DFT results

the gas-phase ion-pair formation e⁻ + SiH3(iBu) → SiH3⁻ + iBu⁺ (rearranged) + e⁻ by r2SCAN-D4//ωB97X-D3(BJ) (remark: not checked against measurements) => thermochemical threshold energy at 0 K 8.48 eV
formation of the HfHF2⁺/F⁻ ion pair in electron collisions with free HfHF3 molecules by r2SCAN-D4//ωB97X-D3(BJ) (remark: not checked against measurements) => thermochemical threshold energy at 0 K 11.54 eV
the gas-phase dissociative ionization e⁻ + C2H5I → C2H5 + I⁺ + 2 e⁻, parent molecule: iodoethane by r2SCAN-D4//ωB97X-D3(BJ) => thermochemical threshold energy at 0 K 12.56 eV
Cl atom elimination from GeCl2(NH2)2 upon gas-phase electron capture to leave the GeCl(NH2)2⁻ anion by PBE0-D3(BJ)//ωB97X-D3(BJ) (remark: not checked against measurements) => thermochemical threshold energy at 0 K 1.73 eV
the gas-phase dissociative electron attachment e⁻ + YCl2(SMe) → YCl(SMe) + Cl⁻ by B2GP-PLYP-D3(BJ)//ωB97X-D3(BJ) (remark: not checked against measurements) => thermochemical threshold energy at 0 K 1.79 eV
gas-phase electron-impact dissociative ionization e + C2H5Cl → CH2Cl⁺ + CH3 + 2e, parent molecule: chloroethane by B2GP-PLYP-D3(BJ)//ωB97X-D3(BJ) (remark: this method's mean absolute error is over its lab check's limit) => thermochemical threshold energy at 0 K 12.40 eV
formation of the CH⁺/C⁻ ion pair in electron collisions with free C2H molecules, parent molecule: ethynyl radical by ωB97M-V//ωB97X-D3(BJ) (remark: not checked against measurements) => thermochemical threshold energy at 0 K 16.79 eV
gas-phase NH3⁺ formation via e⁻ + GaH2(NH3) → GaH2 + NH3⁺ + 2e⁻ by r2SCAN-D4//ωB97X-D3(BJ) (remark: not checked against measurements) => thermochemical threshold energy at 0 K 10.69 eV